Calculated properties

5-layer stack of MoS2 in AbA BcB CbC AcA CaC stacking, atomic planes listed from the bottom, A/B/C for anions and a/b/c for cations by rev-vdW-DF2 with spin-orbit coupling (remark: not checked against measurements) => ΔV (electrostatic potential averaged over atomic sites, layer 2 − layer 1, counted from the bottom) -53.0 mV, ΔV (electrostatic potential averaged over atomic sites, layer 3 − layer 2, counted from the bottom) 0.1 mV, ΔV (electrostatic potential averaged over atomic sites, layer 4 − layer 3, counted from the bottom) 61.7 mV, ΔV (electrostatic potential averaged over atomic sites, layer 5 − layer 4, counted from the bottom) -8.9 mV
5-layer stack of WS2 in AbA CaC BcB CaC AbA stacking, atomic planes listed from the bottom, A/B/C for anions and a/b/c for cations by HSE06 on r2SCAN+rVV10 geometries (remark: not checked against measurements) => ΔV (electrostatic potential averaged over atomic sites, layer 2 − layer 1, counted from the bottom) 54.4 mV, ΔV (electrostatic potential averaged over atomic sites, layer 3 − layer 2, counted from the bottom) 49.2 mV, ΔV (electrostatic potential averaged over atomic sites, layer 4 − layer 3, counted from the bottom) -49.2 mV, ΔV (electrostatic potential averaged over atomic sites, layer 5 − layer 4, counted from the bottom) -54.4 mV
multilayer WSe2 with 8 layers in the AbA-BcB-CaC-AbA-BcB-CaC-AbA-BcB configuration, atomic planes listed from the bottom, A/B/C for anions and a/b/c for cations by rev-vdW-DF2 with spin-orbit coupling (remark: not checked against measurements) => ΔV (electrostatic potential averaged over atomic sites, layer 2 − layer 1, counted from the bottom) -42.5 mV, ΔV (electrostatic potential averaged over atomic sites, layer 3 − layer 2, counted from the bottom) -53.1 mV, ΔV (electrostatic potential averaged over atomic sites, layer 4 − layer 3, counted from the bottom) -53.0 mV, ΔV (electrostatic potential averaged over atomic sites, layer 5 − layer 4, counted from the bottom) -52.8 mV, ΔV (electrostatic potential averaged over atomic sites, layer 6 − layer 5, counted from the bottom) -52.9 mV, ΔV (electrostatic potential averaged over atomic sites, layer 7 − layer 6, counted from the bottom) -53.2 mV
5-layer stack of BN in Ab Bc Ca Ac Ca stacking, atomic planes listed from the bottom, A/B/C for anions and a/b/c for cations by rev-vdW-DF2 with spin-orbit coupling (remark: not checked against measurements) => ΔV (electrostatic potential averaged over atomic sites, layer 2 − layer 1, counted from the bottom) 163.0 mV, ΔV (electrostatic potential averaged over atomic sites, layer 3 − layer 2, counted from the bottom) 141.1 mV, ΔV (electrostatic potential averaged over atomic sites, layer 4 − layer 3, counted from the bottom) 3.0 mV, ΔV (electrostatic potential averaged over atomic sites, layer 5 − layer 4, counted from the bottom) -28.4 mV